DFT results

We ran r²SCAN on tetragonal Fe5Ga2Al (I4/mmm) and found that its density of states within about 0.4 eV of the Fermi level is 0.758 states/eV per atom, its spin polarisation near the Fermi level is -51.10 % and its largest spin moment on one atom is 2.628 μB.
When monoclinic NaVF4 (P2_1/c) is calculated with HSE06, the net moment is 0.33 μB per atom.
We ran HISS+SOC on the (110) surface of CaZnTeO5 (C2/c) (10.1 Å film) and found that its calculated smallest direct gap is 4.944 eV.
When a (311)-oriented diamond cubic silicon surface (Fd-3m) (13.1 Å film, hydrogen-capped) is calculated with LDA (remark: doubtful: it includes the strain energy of another functional's geometry), the surface energy relative to the bulk and H2 molecules is 0.263 J/m².